{"compound": "Ru(0001), with a full layer of H in fcc hollows", "system": "reaction MoOCl4 → MoCl4* + O*, 1.01 nm² cell, gas at 10 Pa", "method": "transition-state theory on rev-vdW-DF2//r2SCAN+rVV10", "remark": "this method missed its lab check on sticking probabilities; another reaction may be faster; crowded by its periodic images; the adsorbed molecule is an ion; with estimated vibrations", "log10 of the rate constant from the adsorbed state in s⁻¹ at 250 °C": -4.0}
{"compound": "bare W(110)", "system": "reaction Hf(NMe2)4 → Hf(NMe2)3* + NMe2* (Hf(NMe2)4 = tetrakis(dimethylamido)hafnium) at a full inhibitor layer of (dimethylamino)dimethyl(3,3,3-trifluoropropyl)silane (bound by SiMe2(C2H4CF3)(NMe2) → SiC6H13NF3* + CH3*; 1.3 per nm²), 1.48 nm² cell, gas at 10 Pa", "method": "transition-state theory on rev-vdW-DF2//r2SCAN+rVV10", "remark": "not checked against measurements; an unconfirmed saddle; the inhibitors move aside, over an unknown barrier; with estimated vibrations", "log10 of the rate constant from the adsorbed state in s⁻¹ at 250 °C": -0.5}
{"compound": "Cu2O(100) with 5.6 bridging OH per nm² (a model of copper's native oxide)", "system": "reaction O-H* + MoO2(acac)2 → O-MoO(OH)(acac)2* (MoO2(acac)2 = bis(acetylacetonato)dioxomolybdenum), 1.43 nm² cell, gas at 10 Pa", "method": "transition-state theory on rev-vdW-DF2//r2SCAN+rVV10", "remark": "this method missed its lab check on sticking probabilities; a higher saddle may lie on the way; an unconfirmed saddle; crowded by its periodic images; from a constrained structure, not a true saddle; with estimated vibrations", "log10 of the rate constant from the adsorbed state in s⁻¹ at 250 °C": 3.2}
{"compound": "a-HfO₂ (6.7 OH/nm²)", "system": "reaction [C4H9S]* + HfCp(OMe)3 → OMe* + [C4H9S]Hf(C5H5)(OMe)2 (HfCp(OMe)3 = (cyclopentadienyl)trimethoxohafnium) at a full inhibitor layer of butanethiol (bound by BuSH + OH* → C4H9S* + H2O; 3.3 per nm²), surface cell area 1.19 nm², p = 10 Pa", "method": "transition-state theory on ωB97M-V//r2SCAN+rVV10", "remark": "not checked against measurements; from a constrained structure, not a true saddle; one patch of a glass that a learned potential made; with estimated vibrations", "log10 of the rate constant from the adsorbed state in s⁻¹ at 250 °C": 7.3, "log10 of the reaction probability per surface collision at 250 °C": -4.1}
{"compound": "bare Co(0001) surface", "system": "reaction MoO2Cl2 → MoO2Cl* + Cl* at a full inhibitor layer of butylphosphonic acid (bound by BuPO3H2 → PC4H10O3* + ½ H2; 5.4 per nm²), surface cell area 1.47 nm², p = 10 Pa", "method": "transition-state theory on rev-vdW-DF2//r2SCAN+rVV10", "remark": "not checked against measurements; from a constrained structure, not a true saddle; the inhibitors move aside, over an unknown barrier; the top may be a constrained point on the way into the layer; with estimated vibrations", "log10 of the rate constant from the adsorbed state in s⁻¹ at 400 °C": -15.6}
{"compound": "β-Si₃N₄(0001) surface terminated with 6.0 Si-H and 6.0 NH groups per nm²", "system": "reaction N-H* + Ru(dmbd)(CO)3 → N-Ru(CO)3(dmbd·H)* (Ru(dmbd)(CO)3 = tricarbonyl(2,3-dimethylbutadiene)ruthenium), surface cell area 1.50 nm², p = 10 Pa", "method": "transition-state theory on ωB97M-V//r2SCAN+rVV10", "remark": "r2SCAN+rVV10 missed its lab check on sticking probabilities; a lower path may exist; with estimated vibrations", "log10 of the rate constant from the adsorbed state in s⁻¹ at 250 °C": -18.3}
{"compound": "α-cristobalite SiO2(101) with 4.9 NH2 per nm²", "system": "reaction N-H* + MoOCl4 → N-MoCl4(OH)*, 1.63 nm² cell, gas at 10 Pa", "method": "transition-state theory on HSE06-D3(BJ)//r2SCAN+rVV10", "remark": "r2SCAN+rVV10 missed its lab check on sticking probabilities; other bonds change too; the saddle may be that of another motion; the slab has a lower form; the surface is metastable, as it has a lower form; with estimated vibrations", "log10 of the rate constant from the adsorbed state in s⁻¹ at 250 °C": -2.8}
{"compound": "amorphous Al2O3 with 7.2 OH per nm²", "system": "reaction O-H* + WOCl4 → O-WOCl3* + HCl at a full inhibitor layer of aniline (bound by aniline + OH* → C6H6N* + H2O; 4.5 per nm²), less one molecule per cell,, 1.11 nm² cell, gas at 10 Pa", "method": "transition-state theory on HSE06-D3(BJ)//r2SCAN+rVV10", "remark": "not checked against measurements; from a constrained structure, not a true saddle; its electronic state is in doubt; one patch of a glass that a learned potential made; the slab has a lower form; the true top may be higher; with estimated vibrations", "log10 of the rate constant from the adsorbed state in s⁻¹ at 400 °C": -1.9}
{"compound": "bare Cu(111) surface", "system": "reaction AlEt3 → AlEt2* + Et* (AlEt3 = triethylaluminium) at a full inhibitor layer of aniline (bound by aniline → C6H6N* + ½ H2; 5.4 per nm²), surface cell area 1.48 nm², p = 10 Pa", "method": "transition-state theory on rev-vdW-DF2//r2SCAN+rVV10", "remark": "not checked against measurements; a structure isn't fully relaxed; a surface atom is drawn up, over an unknown barrier; an inhibitor lifts off the surface, over an unknown barrier; from a constrained structure, not a true saddle; includes a rearrangement of the surface; the inhibitors move aside, over an unknown barrier; with estimated vibrations", "log10 of the rate constant from the adsorbed state in s⁻¹ at 250 °C": -26.7}
{"compound": "amorphous Ta₂O₅ surface of 4.7 OH/nm² carrying the O-MoO₂Br* product of the MoO₂Br₂ step O-H* + MoO₂Br₂ → O-MoO₂Br* + HBr", "system": "reaction MoO2Br* + H2 → MoHOBr(OH)*, surface cell area 1.27 nm², p = 10 Pa", "method": "transition-state theory on rev-vdW-DF2//r2SCAN+rVV10", "remark": "not checked against measurements; one patch of a glass that a learned potential made; the precursor's own reaction is doubtful; the reference surface relaxed to a lower form; the slab has a lower form; with estimated vibrations", "log10 of the rate constant from the adsorbed state in s⁻¹ at 250 °C": -5.1}
{"compound": "bare Pt(111) surface", "system": "reaction Ru(tmm)(CO)3 → C7H5O3Ru* + H* (by C-H scission; Ru(tmm)(CO)3 = tricarbonyl(trimethylenemethane)ruthenium) at a full inhibitor layer of acetic acid (bound by AcOH → C2H3O2* + ½ H2; 7.2 per nm²), surface cell area 1.67 nm², p = 10 Pa", "method": "transition-state theory on rev-vdW-DF2//r2SCAN+rVV10", "remark": "not checked against measurements; a structure isn't fully relaxed; an inhibitor lifts off the surface, over an unknown barrier; from a constrained structure, not a true saddle; includes a rearrangement of the surface; other bonds change too; the inhibitors move aside, over an unknown barrier; with estimated vibrations", "log10 of the rate constant from the adsorbed state in s⁻¹ at 250 °C": -24.6}
{"compound": "clean c-TaN(100), distorted", "system": "reaction Hf(NMe2)4 → Hf(NMe2)3* + NMe2* (Hf(NMe2)4 = tetrakis(dimethylamido)hafnium), surface cell area 1.54 nm², p = 10 Pa", "method": "transition-state theory on rev-vdW-DF2//r2SCAN+rVV10", "remark": "this method missed its lab check on sticking probabilities; a structure isn't fully relaxed; includes a rearrangement of the surface; its electronic state is in doubt; the ideal slab's distortion is peculiar to this cell; with estimated vibrations", "log10 of the rate constant from the adsorbed state in s⁻¹ at 250 °C": 4.4}
{"compound": "CoSi₂(111) terminating in a Si-Co-Si sandwich layer, without adsorbates", "system": "reaction Hf(NMe2)4 → Hf(NMe2)3* + NMe2* (Hf(NMe2)4 = tetrakis(dimethylamido)hafnium) at a full inhibitor layer of butanethiol (bound by BuSH → C4H9S* + H*; 3.6 per nm²), less one molecule per cell,, surface cell area 1.10 nm², p = 10 Pa", "method": "transition-state theory on rev-vdW-DF2//r2SCAN+rVV10", "remark": "not checked against measurements; an unconfirmed saddle; with estimated vibrations", "log10 of the rate constant from the adsorbed state in s⁻¹ at 250 °C": -9.0}
{"compound": "Si(100)-(2×1):Cl with one Cl per dimer atom", "system": "reaction Hf(NEtMe)4 → Hf(NEtMe)3* + NEtMe* (opening one of the surface's Si-Si bonds; Hf(NEtMe)4 = tetrakis(ethylmethylamido)hafnium), surface cell area 1.18 nm², p = 10 Pa", "method": "transition-state theory on optB88-vdW//r2SCAN+rVV10", "remark": "r2SCAN+rVV10 missed its lab check on sticking probabilities; a higher saddle may lie on the way; a lower path may exist; an electron probably moves on adsorption; crowded by its periodic images; with estimated vibrations", "log10 of the rate constant from the adsorbed state in s⁻¹ at 250 °C": -21.9}
{"compound": "TiN(111) terminated by a full O overlayer where the next N plane would sit, with one H per three O", "system": "reaction O-H* + Mo(C6H6)2 → O-Mo(C6H6)(C6H6·H)*, surface cell area 0.93 nm², p = 10 Pa", "method": "transition-state theory on optB88-vdW//r2SCAN+rVV10", "remark": "r2SCAN+rVV10 missed its lab check on sticking probabilities; a lower path may exist; the path was followed in a higher electronic state; with estimated vibrations", "log10 of the rate constant from the adsorbed state in s⁻¹ at 250 °C": -3.2}
{"compound": "Mo(110) with a (2×1) array of threefold-coordinated O adatoms at a coverage of 0.5 ML", "system": "reaction O-[C3H9Si]* + Hf(NMe2)4 → O-Hf(NMe2)3* + [C3H9Si]NMe2 (Hf(NMe2)4 = tetrakis(dimethylamido)hafnium) at a full inhibitor layer of (dimethylamino)trimethylsilane (bound by SiMe3(NMe2) → SiC3H9* + C2H6N*; 1.1 per nm²), surface cell area 1.82 nm², p = 10 Pa", "method": "transition-state theory on optB88-vdW//r2SCAN+rVV10", "remark": "not checked against measurements; from a constrained structure, not a true saddle; the top is only an upper limit; the top may be a constrained point on the way into the layer; with estimated vibrations", "log10 of the rate constant from the adsorbed state in s⁻¹ at 250 °C": -13.8}